First-principles data

compound; case; functional; remark; segregation energy from a substitutional site in bulk Mo (negative if bound) (most stable site) [eV]
W at the Σ9 (221)[1-10] symmetric tilt grain boundary in bcc Mo; one solute atom per 0.89 nm²; r2SCAN meta-GGA; this method missed its lab check; 0.00